First-principles data

Calculations on LaYH6O6 (P-6) with LAK yield a formation energy per atom of -2.16 eV/atom. With PBE+D3(BJ), we obtain for AuO₂ (Cmcm, #63) (remark: doubtful) a formation energy per atom of 0.27 eV/atom. With PET-OMAD-S (machine-learned potential), we obtain for CsAu₄Se₃ (P4/mmm, #123) a formation energy per atom of -0.06 eV/atom. With PW91, we obtain for ordered In₀.₅Al₀.₅N (P4/mmm, #123) a formation energy per atom of -0.19 eV/atom.